| crystal | system | theory | remark | electronic free energy relative to AcBbA BcCaB stacking with 3×10¹³ holes per cm² [meV per unit cell] | electronic free energy relative to AcBbA BcCaB stacking with 1×10¹³ holes per cm² [meV per unit cell] | electronic free energy relative to AcBbA BcCaB stacking with 0.3×10¹³ holes per cm² [meV per unit cell] | electronic free energy relative to AcBbA BcCaB stacking with no carriers [meV per unit cell] | electronic free energy relative to AcBbA BcCaB stacking with 0.3×10¹³ electrons per cm² [meV per unit cell] | electronic free energy relative to AcBbA BcCaB stacking with 1×10¹³ electrons per cm² [meV per unit cell] |
|---|---|---|---|---|---|---|---|---|---|
| bilayer of α-In2Se3 (fourfold side down) on α-In2Se3 (fourfold side up) midway between AcBbA BcCaB and AcBbA CaAbC stacking | planes listed from the bottom, A/B/C for anions, doped via symmetric top and back gates, Fermi-Dirac smearing of 300 K, atomic coordinates frozen | rev-vdW-DF2 | not checked against measurements | 20.08 | 20.43 | 20.47 | 20.47 | 20.49 | 20.49 |